{"compound": "aqueous [Cd(SO4)(OH)(H2O)3]⁻ ion", "system": "trigonal bipyramidal, singlet, ligand bound by 1 sulfuryl O; ligand, in any protonation state: sulfate", "method": "B3LYP-D4/C-PCM with 12 explicit outer waters", "mean bond length from Cd to the ligand's sulfuryl O [Å]": 2.347, "mean bond length from Cd to hydroxide [Å]": 2.184, "mean bond length from Cd to water [Å]": 2.301, "number of hydrogen bonds donated to the outer waters": 4, "number of hydrogen bonds accepted from the outer waters": 7}